1. reactant complex of the gas-phase ligand exchange Ti(CH3CH(CH3)O)4 + Al(CH3)3 → Ti(CH3CH(CH3)O)3(CH3) + Al(CH3CH(CH3)O)(CH3)2, singlet state: ωB97X-D3(BJ) separation of the aluminum and oxygen atoms between which the reaction forms a bond 1.91 Å, Mayer bond order (MBO) of the Al–O bond created during the reaction 0.44
2. transition state of the gas-phase ligand exchange Rh(acac)(cod) + AlI3 → Rh(cod)I + Al(acac)I2, singlet path, step 2 of 2; acac: acetylacetonate, cod: 1,5-cyclooctadiene: ωB97X-D3(BJ) separation of the aluminum and oxygen atoms between which the reaction forms a bond 1.77 Å, Mayer bond order (MBO) of the Al–O bond created during the reaction 0.95
3. the product complex of the gas-phase ligand exchange Rh(acac)(cod) + Al(CH3)2Cl → Rh(cod)Cl + Al(acac)(CH3)2, singlet; acac: acetylacetonate, cod: 1,5-cyclooctadiene: ωB97X-D3(BJ) separation of the aluminum and oxygen atoms between which the reaction forms a bond 1.87 Å, Mayer bond order (MBO) of the Al–O bond created during the reaction 1.33
4. gas-phase reaction of Al(CH3CH(CH3)O)(CH3)2 with PH3 to form Al(CH3)2(PH2) and CH3CH(CH3)OH: ωB97X-D3(BJ) Al–O bond distance (reacting bond, first reactant) 1.70 Å, first-reactant Mayer bond order for the Al–O bond that undergoes reaction 1.14, net charge on the Al atom in reactant 1 by Hirshfeld partitioning 0.61 e, H–P bond length (reacting bond, second reactant) 1.42 Å, H-P Mayer BO (reacting bond, reactant 2) 0.98